Q: What does PW91 give for Zr2TiNiSi4 in Pm (-3% uniaxial strain along [010], other dimensions held)?
A: The DOS within ~0.2 eV of E_F is 0.512 states/eV per atom.

Q: What does revPBE give for SrCaFeNbO6 in F-43m, cubic?
A: The DOS within ~0.2 eV of E_F is 0.423 states/eV per atom, the spin polarization P close to the Fermi level is -99.38 % and the largest single-site spin moment (m_max) is 0.879 μB.

Task: estimate the PW91 result for Zr2Ni2Ge3Si in Pm (+3.6% shear strain between [100] and [010]).
Answer: DOS within ~0.2 eV of E_F 0.313 states/eV per atom

Task: estimate the AM05 result for W3Ta4 in R-3m, rhombohedral.
Answer: DOS within ~0.2 eV of E_F 0.880 states/eV per atom